Calculated properties

Calculations on a neutral La vacancy in LaPt2Zn2 (P4/mmm) (30-atom cell) with PBEsol yield a density of states within about 0.4 eV of the Fermi level of 0.450 states/eV per atom.

With HSE06, we obtain for a (110) film of Y4PtIn3 (about 10 Å thick (on the ordered crystal's own axes), with Sc for the outermost Y) a calculated band gap of 0.00 eV.

Calculations on TaNb3Ni2Si4 (Cm) with BLYP (remark: doubtful: it includes the strain energy of another functional's geometry) yield an energy of mixing from Nb2NiSi2 and Ta2NiSi2 in the Immm structure of -0.628 meV/atom.

With TASK, we obtain for MnCO3 (P2/c, No. 13) (remark: not the ground state) a largest spin moment on one atom of 4.667 μB. As measured, MnCO3 (calcite, R-3c) has an ordered moment of 5 μB (for Mn).

Calculations on Y3ScAg2 (P4/mmm, No. 123) with rMS-RPBEl (remark: doubtful: it includes the strain energy of another functional's geometry) yield a formation energy of -0.23 eV/atom.

Calculations on MnGa2S3Te (P1, No. 1) with SOGGA yield a largest spin moment on one atom of 4.213 μB.

Calculations on La3Te2S (P-3m1) with LDA (remark: doubtful: it includes the strain energy of another functional's geometry) yield a formation energy of -1.82 eV/atom.

With HSEsol, we obtain for ScInZnSe3 (P21/m) a calculated smallest direct gap of 2.021 eV.

Calculations on Y substituting for La (site 1 of 4) in H-type La2Si2O7 (P-1) (1 in 8) with MACE-MPA-0 (machine-learned potential) yield a substitution energy of 0.54 eV.

Calculations on the (010) surface plane of ordered Mg0.2Zn0.8Se0.8Te0.2 (Cm, No. 8) (6.1 Å thick) with r2SCAN yield an electron affinity of 3.35 eV.

With optB88-vdW, we obtain for a neutral missing Zr atom (V_Zr) (11-fold site) in Zr2Ge (P31m, No. 157) (27-atom supercell, Ge-rich conditions) (remark: doubtful: it includes the strain energy of another functional's geometry) a formation energy of 2.15 eV.

With PBEsol, we obtain for a neutral missing Zr atom (V_Zr) in Zr2Co2Au (P4/mbm, No. 127) (30-site supercell) a mean outward shift of the defect site's first shell of neighbours of -0.319 Å and a largest shift of a host atom of 0.382 Å.